{"compound": "subsurface interstitial H under the Mo(100) surface", "system": "1.3 H atoms/nm², most stable site 2.15 to 4.3 Å deep", "method": "BEEF-vdW on rescaled rev-vdW-DF2 geometries", "remark": "the same calculation in rev-vdW-DF2 missed its lab check on pure metals", "energy relative to H on the surface [eV]": 1.24}
{"compound": "interstitial hydrogen just below the palladium (111) surface", "system": "H coverage 10.1 atoms/nm² (6 per cell), most weakly bound atom at its most stable site 2.15–4.3 Å below the surface, the rest staying adsorbed", "method": "BEEF-vdW on rescaled rev-vdW-DF2 geometries", "remark": "the same calculation in rev-vdW-DF2 missed its lab check on pure metals", "energy relative to H on the surface [eV]": 0.38}